Calculations on the Ba1 Bi2 In3 (1 1 0) surface [C2/m, #12] (5.3 Å slab) with GGA-PBEsol yield a surface energy of 0.44 J/m2. With GGA-PBEsol, we obtain for the Cd3 Se1 Te4 Zn2 (0 1 0) surface [Imm2, #44] (4.4 Å slab) a surface energy of 0.26 J/m2. With PET-OMAD-S (machine-learned potential), we obtain for the (010) surface of MgCdZn3Te5 [Cm] (4.4 Å film) a surface energy of 0.26 J/m2. With PET-MAD-S 1.6 (machine-learned potential), we obtain for the (11-20) surface of Sr2SbBr [R-3m] (4.7 Å film) a surface energy of 0.53 J/m2. Calculations on the (110) surface of PrGeSi [Imma] (4.3 Å film) with GGA-PBEsol (remark: doubtful) yield a surface energy of 0.97 J/m2. Calculations on the (10-10) surface of Ba2SrSb2 [P-3m1] (9.9 Å film) with HSE06 hybrid DFT (remark: doubtful: it includes the strain energy of another functional's geometry) yield a surface energy of 0.72 J/m2. Calculations on the (001) surface of CaZrP [P4/nmm] (7.7 Å film) with rVV10 (remark: doubtful: it includes the strain energy of another functional's geometry) yield a surface energy of 0.61 J/m2. With r2SCAN meta-GGA, we obtain for the Ag2 Si4 Y3 (0 1 0) surface [C2/m, #12] (4.2 Å slab) a surface energy of 1.20 J/m2. Calculations on the Ag2 Ru1 Sc3 (1 1 0) surface [P4/mmm, #123] (9.2 Å slab) with AM05 (remark: doubtful: it includes the strain energy of another functional's geometry) yield a surface energy of 1.58 J/m2. Calculations on the (101) surface of NbSn2 [I4/mcm] (10.8 Å film) with GGA-PBEsol yield a surface energy of 1.20 J/m2. With r2SCAN+SOC, we obtain for the Hf1 Si1 Ti1 (0 0 1) surface [P4/nmm, #129] (14.5 Å slab) a surface energy of 2.02 J/m2. With r2SCAN meta-GGA, we obtain for the C3 Mo2 V2 (0 0 1) surface [C2/m, #12] (5.1 Å slab) a surface energy of 2.43 J/m2.